Simulation summary

formula  space group  method  index of refraction at 589 nm for light polarized 28° from the c-axis  n (E ∥ b, λ = 589 nm)  589 nm refractive index along an indicatrix axis inclined at 43° to a
Hg3GeS2F6  C2/m, monoclinic  r2SCAN shifted to the HSE06 gap  1.89  2.05  2.17